Computed values

| Compound | System | Functional | Remark | ΔE$_{TS}$ relative to the clean surface (gas-phase reference for both) [eV] |
|---|---|---|---|---|
| HCOOH* → COOH* + H* on EtCp-precovered Ir(211) (1.6 EtCp/nm²) | simulation cell of 1.82 nm² in the surface plane | r2SCAN+rVV10//rev-vdW-DF2 | the same calculation in rev-vdW-DF2 missed its lab check on clean surfaces' barriers; the clean surface's cell may differ in width; the clean surface's value is doubtful | 0.30 |
| H$_2$O$_2$* dissociation to OOH* + H* on Cl/Mo(110) with 8.9 Cl atoms/nm² | simulation cell of 1.12 nm² in the surface plane | rev-vdW-DF2 | this method missed its lab check on clean surfaces' barriers; only an estimate, as no saddle converged; a reactant or product has no intact minimum; the clean surface's value is doubtful | 1.55 |
| step Ru(acac)2(CO)$_2$* → Ru(acac)2(CO)* + CO* on the (0001) face of ruthenium precovered by 15.7 Zn atoms per nm² | 1.59 nm² cell, acac: acetylacetonate | RPBE//rev-vdW-DF2 | it binds differently on the clean surface | 3.03 |
| the reaction (CH3)2NNH2* → CH3N(CH2)NH2* + H* on Rh(111) precovered with 1.3 hfac per nm² | 1.57 nm² cell, hfac: hexafluoroacetylacetonate | rev-vdW-DF2 | this method missed its lab check on clean surfaces' barriers; the clean surface's cell may differ in width | -0.51 |
| SiH$_3$CH$_3$* → SiH$_2$CH$_3$* + H* on Cl-precovered, Si-terminated Mo$_3$Si(110) (8.9 Cl/nm²) | simulation cell of 1.35 nm² in the surface plane | r2SCAN+rVV10//rev-vdW-DF2 | the same calculation in rev-vdW-DF2 missed its lab check on clean surfaces' barriers; the layer rearranges into a higher form than its reference, and a lower one may exist; only an estimate, as no saddle converged; it binds differently on the clean surface | 1.99 |
| reaction Cu(hfac)(vtms)* → Cu(hfac)* + vtms* on Al-terminated θ-CuAl2(001) precovered with 21.9 Cu per nm² | 1.83 nm² cell, hfac: hexafluoroacetylacetonate, vtms: vinyltrimethylsilane, SiC5H12 | optB88-vdW//rev-vdW-DF2 | the same calculation in rev-vdW-DF2 missed its lab check on clean surfaces' barriers; the surface itself rearranges; counts from the reactant's rearranged layer; the layer is metastable; it binds differently on the clean surface; the clean surface's value is doubtful | 0.56 |